Formula & Method & Result \\
\hline
B(tBu)(SMe)2, 280 °C & PBE-D3 & E_saddle (oxide) 0.28 eV; reaction energy on the oxide surface -0.53 eV; log10 of the selectivity ratio in favor of oxide 1.00; log10 of the dose required to coat the hole (Pa·s) 5.10 \\
1,1-difluoro-N,N-dimethylsilanamine at 400 °C & B3LYP-D3(BJ) & E_saddle (oxide) 0.30 eV; reaction energy on the oxide surface -0.64 eV \\
(diethylamido)(dimethylamido)dimethyltin(IV) at a process temperature of 200 °C & B3LYP-D3(BJ) & E_saddle (oxide) -0.63 eV; reaction energy on the oxide surface -0.73 eV \\
SiMe3(N(CC(F)(F)F)CC(F)(F)F), 100 °C & PBE-D3 & E_saddle (oxide) 0.75 eV; reaction energy on the oxide surface -0.67 eV; log10 of the selectivity ratio in favor of oxide 4.05 \\
(Me2N)3SiMe at a process temperature of 200 °C & B3LYP-D3(BJ) & E_saddle (oxide) 0.36 eV; reaction energy on the oxide surface -0.87 eV \\